When Y6IrZn5 [Cmmm] is calculated with r2SCAN, the interband ε2 at 0.5 eV is 58, the interband ε2 at 0.75 eV is 33, the interband ε2 at 1 eV is 22, the interband ε2 at 1.25 eV is 21, the interband ε2 at 1.5 eV is 19 and the interband ε2 at 2 eV is 15.
When C18H13NO [C2/c] is calculated with r2SCAN+rVV10, the EFG tensor eigenvalue Vzz for O is 17.1 ×10²¹ V/m², the EFG asymmetry (O) is 0.69, the O quadrupolar coupling magnitude is 10.6 MHz, the highest O NQR frequency is 2.95 MHz, the EFG tensor eigenvalue Vzz for N is -11.1 ×10²¹ V/m² and the EFG asymmetry (N) is 0.01.
We ran r2SCAN with spin–orbit coupling on CaVF4 [I4_1md] and found that its magnetocrystalline anisotropy energy per unit volume is -0.048 MJ/m³, its magnetocrystalline anisotropy energy is -0.025 meV per magnetic atom and its spin contribution to the magnetization is 0.41 T.
When Cs2PdICl3 [Amm2] is calculated with r2SCAN+rVV10 shifted to the HSE06 gap, the calculated optical absorption onset relative to Eg is 0.62 eV, the energy at which direct absorption first reaches 10 per micrometre is 3.45 eV, the α at 589 nm (direct transitions only) is 0.00 per μm and the theoretical maximum power conversion efficiency of a 0.5 μm thick solar cell from direct absorption is 3.0 %.
We ran r2SCAN on Rb3MgHg2F9 [P-3m1] and found that its average QTAIM charge of Rb is 0.91 e, its average QTAIM charge of Mg is 1.79 e, its average QTAIM charge of Hg is 1.32 e and its average QTAIM charge of F is -0.80 e.
We ran r2SCAN on Y2Mn3RuGe4 [P-4m2] and found that its Y 4d projected DOS at the Fermi level (states/eV per Y atom) is 0.29, its Mn 3d projected DOS at the Fermi level (states/eV per Mn atom) is 0.50, its Ru 4d projected DOS at the Fermi level (states/eV per Ru atom) is 0.26, its Ge 4s projected DOS at the Fermi level (states/eV per Ge atom) is 0.021 and its Ge 4p projected DOS at the Fermi level (states/eV per Ge atom) is 0.084.
When Ca2In3PaTe6 [C2/m] is calculated with r2SCAN+rVV10, the formation energy is -1.0 eV per atom.
We ran r2SCAN on Ba2Pt3Sn4Ge [P-4m2] and found that its bare plasma frequency ωpl is 3.47 eV, its √⟨v_F²⟩ is 5.16 ×10⁵ m/s, its ρλ is 22.9 ×10⁻¹⁶ Ω m², its ħω_p,min is 2.02 eV, its ωp,max is 4.00 eV and its figure of merit ρλ along the optimal transport axis is 17.9 ×10⁻¹⁶ Ω m².
We ran r2SCAN on Rb3IrF8 [P63mc] and found that its SOC-corrected cohesive energy is 3.72 eV per atom.
We ran r2SCAN shifted to the HSE06 gap on orthorhombic BeSiN2 [Pna21] and found that its energy at which direct absorption first reaches 1 per micrometre is 7.46 eV, its calculated optical absorption onset relative to Eg is 0.96 eV, its energy at which direct absorption first reaches 10 per micrometre is 7.84 eV, its α at 589 nm (direct transitions only) is 0.00 per μm and its theoretical maximum power conversion efficiency of a 0.5 μm thick solar cell from direct absorption is 0.0 %.
When C3H10I3NO3Pb [C2] is calculated with r2SCAN shifted to the HSE06 gap with spin–orbit coupling, the calculated optical absorption onset relative to Eg is 0.06 eV, the energy at which direct absorption first reaches 10 per micrometre is 2.36 eV, the α at 589 nm (direct transitions only) is 0.00 per μm and the theoretical maximum power conversion efficiency of a 0.5 μm thick solar cell from direct absorption is 15.6 %.
We ran r2SCAN on Ta2Ni2Rh [P4/mbm] and found that its color coordinate L* is 75, its a* is 3, its b* value is -4 and its CIELAB chroma is 5.